Compound & Space group & System & Functional & Bulk modulus B [GPa] \\
\hline
AuAlZn & P4/mmm & 2 + 2 superlattice & SevenNet-0 (machine-learned potential) & 80 \\